Simulation summary

Compound	Symmetry	System	Method	Result
SiC (silicon carbide)	P63mc, no. 186	substitutional As on the Si site at the C core of the basal 30° Shockley partial dislocation, 4H polytype, Burgers vector 1/3⟨1-100⟩, line along ⟨11-20⟩, glide plane (0001), core structure: glide set, with its core atoms paired along the line, one defect per 12.3 Å of line	r2SCAN	distance from As to its nearest atom (at the core, charge +1) 1.87 Å; Löwdin charge of As (at the core, charge +1) 1.18 e; distance of its best site from the core's centre (charge +1) 1.7 Å; excess Voronoi volume of its best site in the clean core (charge +1) -1.4 %
GaAs (gallium arsenide)	F-43m, no. 216	substitutional As on the Ga site at the As-core 30° Shockley partial, Burgers vector 1/6⟨112⟩, line along ⟨110⟩, glide plane (111), core structure: glide set, with its core atoms paired along the line, one defect per 16.0 Å of line	r2SCAN	distance from As to its nearest atom (in the bulk, charge +1) 2.55 Å; Löwdin charge of As (in the bulk, charge +1) 0.22 e; Hirshfeld moment of As (in the bulk, charge +1) 0.07 μB